Compound & Case & Functional & Remark & Result \\
\hline
MeOH adsorbed on β-Si3N4(0001) with 6.0 Cl and 6.0 NH per nm² & molecular adsorption, coverage 0.67 nm⁻² & r²SCAN+rVV10 & - & net Bader charge on the adsorbate -0.01 e; vacuum level shift on adsorption -0.05 eV \\
SiH3NMe2 adsorbate on the bare Nb(110) surface & molecular adsorption, coverage 0.81 nm⁻² & r²SCAN+rVV10 & at best metastable, as a reacted form is lower in r2SCAN+rVV10 & net Bader charge on the adsorbate -0.98 e; work function change on adsorption -0.55 eV \\
AlH3(N(CH3)3) adsorbed on Al/Ni-terminated NiAl(110) precovered with 3.0 (EtCp) per nm² & 1.64 nm² cell & rev-vdW-DF2 & - & net Bader charge on the adsorbate 0.36 e; work function change on adsorption -0.31 eV; highest harmonic wavenumber of the adsorbate 3094 cm-1 \\
adsorbed CO2 on an isolated S-deficient MoS2 monolayer, one out of every 16 upper-face S atoms being absent & molecular adsorption, coverage 0.72 nm⁻² & r²SCAN+rVV10 & - & net Bader charge on the adsorbate -0.02 e; vacuum level shift on adsorption 0.00 eV \\
AlH(CH3)2 adsorbed on Al-terminated Al3Ta(110) precovered with 7.2 Br per nm² & 1.4 nm² cell & rev-vdW-DF2 & the surface itself rearranges; the layer rearranges into a lower form than its reference; may include a further rebuilding of the surface & net Bader charge on the adsorbate 0.02 e; work function change on adsorption -0.24 eV; highest harmonic wavenumber of the adsorbate 3030 cm-1 \\
Al(EtCp)Cl adsorbed on Al/Ru-terminated RuAl(110) & - & rev-vdW-DF2 & an adsorbate's ring lies on the surface, and has nearly left its metal; some starts fell apart, so it may be short-lived & net Bader charge on the adsorbate 0.06 e; work function change on adsorption (one adsorbate per 1.01 nm²) -0.21 eV; highest harmonic wavenumber of the adsorbate 3078 cm-1 \\
HNMe2 adsorbed on chlorinated α-Al2O3(0001), with 5.1 terminal Cl and 5.1 bridging OH per nm² & coverage 0.73 per nm², intact & r²SCAN+rVV10 & distant slab atoms move, so it may depend on the cell's size; at best metastable, as a reacted form is lower in r2SCAN+rVV10 & net Bader charge on the adsorbate 0.01 e; vacuum level shift on adsorption -0.84 eV \\
NH2NH on MeCp-covered Rh(111) (MeCp coverage 1.9 nm⁻²) & 1.57 nm² surface supercell & rev-vdW-DF2 & - & net Bader charge on the adsorbate -0.20 e; work function change on adsorption -0.35 eV; highest harmonic wavenumber of the adsorbate 3359 cm-1 \\
Zr(NMe2)4 adsorbed on Si(111), with one CH3 on each top Si atom & molecular adsorption, coverage 0.87 nm⁻² & r²SCAN+rVV10 & - & net Bader charge on the adsorbate 0.01 e; vacuum level shift on adsorption 0.01 eV \\
MoO(ads) on Mo3Si(110) with Si termination and a precoverage of 14.8 Si/nm² & 1.35 nm² surface supercell & rev-vdW-DF2 & the surface itself rearranges; an adsorbed state may be short-lived; the layer has a lower arrangement that the search missed & net Bader charge on the adsorbate -0.91 e; work function change on adsorption 0.06 eV; highest harmonic wavenumber of the adsorbate 643 cm-1 \\
WF6 on fluorinated MgO(111) (13.1 bridging F/nm²) & molecular adsorption, coverage 1.09 nm⁻² & r²SCAN+rVV10 & - & net Bader charge on the adsorbate -0.01 e; vacuum level shift on adsorption -0.02 eV \\
CF4 on freestanding 1L-WS2 & molecular adsorption, coverage 0.72 nm⁻² & r²SCAN+rVV10 & - & net Bader charge on the adsorbate -0.02 e; vacuum level shift on adsorption -0.03 eV \\
Al(CH3)2Cl* on Al-terminated θ-CuAl2(001) with 2.2 dmap/nm² & 1.83 nm² cell, dmap: 1-dimethylamino-2-propoxide & rev-vdW-DF2 & the surface itself rearranges & net Bader charge on the adsorbate -0.01 e; work function change on adsorption 0.71 eV; highest harmonic wavenumber of the adsorbate 3016 cm-1 \\
ZrCp(NMe2)3 adsorbed on hydroxylated wurtzite ZnO(0001), with 5.6 bridging OH per nm² & molecular adsorption, coverage 0.92 nm⁻² & r²SCAN+rVV10 & partly dissociated, with a bond stretched by over 18%; the slab has an unscreened polarization field; a bond of the surface opens & net Bader charge on the adsorbate 0.05 e; vacuum level shift on adsorption 1.60 eV \\
ScCp2Cl adsorbed on Al/Sc-terminated Al3Sc(111) precovered with 2.5 (Cp) per nm² & 2.03 nm² cell & rev-vdW-DF2 & an adsorbed state may be short-lived & net Bader charge on the adsorbate -0.09 e; work function change on adsorption -0.54 eV; highest harmonic wavenumber of the adsorbate 3155 cm-1 \\
atomic N adsorbed on hydroxylated tetragonal SrTiO3(001), SrO-ended, with 3.3 OH that bridge two Sr and 3.3 lattice OH per nm² & 0.83 adsorbates per nm² & r²SCAN+rVV10 & the real surface's reconstruction is left out; the surface is metastable, as it has a lower form; a bond of the surface opens & net Bader charge on the adsorbate -0.61 e; vacuum level shift on adsorption 0.24 eV; magnitude of the adsorbate's Hirshfeld spin moment 0.47 μB \\
SiMe3(NMe2) adsorbed on fluorinated bixbyite In2O3(111), with 10.1 F per nm² & molecular adsorption, coverage 0.56 nm⁻² & r²SCAN+rVV10 & one of several forms of this termination & net Bader charge on the adsorbate 0.24 e; vacuum level shift on adsorption -0.87 eV \\
NbF5(ads) on NbSi2(10-12) with Si termination and a precoverage of 13.7 Si/nm² & 1.53 nm² surface supercell & rev-vdW-DF2 & a ligand has nearly left the adsorbed molecule; the layer has a lower arrangement that the search missed & net Bader charge on the adsorbate -0.66 e; work function change on adsorption 0.27 eV; highest harmonic wavenumber of the adsorbate 694 cm-1 \\
Ru(chd) adsorbed on Ru/Si-terminated CsCl-type RuSi(110) precovered with 14.4 Si per nm² & 0.97 nm² cell, chd: 1,3-cyclohexadiene & rev-vdW-DF2 & the surface itself rearranges & net Bader charge on the adsorbate -0.53 e; work function change on adsorption -0.46 eV; highest harmonic wavenumber of the adsorbate 3084 cm-1 \\
Co(CO)3(NO) adsorbate on the CoSi(100) slab with mixed Co–Si termination and a pre-existing adlayer of 3.4 CO units per nm² & 1.17 nm² surface supercell & rev-vdW-DF2 & an adsorbed state may be short-lived; it may split as it lands & net Bader charge on the adsorbate -1.19 e; work function change on adsorption 0.15 eV; highest harmonic wavenumber of the adsorbate 2059 cm-1 \\
BF3 adsorbed on amine-functionalized monoclinic HfO2(001) with bridging NH2 and bridging OH at 3.8 and 3.8 per nm², respectively & molecular adsorption, coverage 0.95 nm⁻² & r²SCAN+rVV10 & the surface is metastable, as it has a lower form & net Bader charge on the adsorbate -0.06 e; vacuum level shift on adsorption 0.85 eV \\
clean GaSb(110) with adsorbed OH & molecular adsorption, coverage 0.63 nm⁻² & r²SCAN+rVV10 & - & net Bader charge on the adsorbate -0.65 e; vacuum level shift on adsorption 0.21 eV; magnitude of the adsorbate's Hirshfeld spin moment 0.01 μB \\
SiH3SiHSiH3 adsorbed on Si-terminated tetragonal MoSi2(112) precovered with 14.5 F per nm² & 1.24 nm² cell & rev-vdW-DF2 & the surface itself rearranges; the layer rearranges into a higher form than its reference, and a lower one may exist; the layer has a lower arrangement that the search missed; may include a further rebuilding of the surface & net Bader charge on the adsorbate 0.36 e; work function change on adsorption -0.72 eV; highest harmonic wavenumber of the adsorbate 2205 cm-1 \\
Co(CO) adsorbate on the CoAl(110) slab with mixed Al–Co termination and a pre-existing adlayer of 5.5 AlCl units per nm² & 0.91 nm² surface supercell & rev-vdW-DF2 & - & net Bader charge on the adsorbate -1.50 e; work function change on adsorption 0.60 eV; highest harmonic wavenumber of the adsorbate 1938 cm-1 \\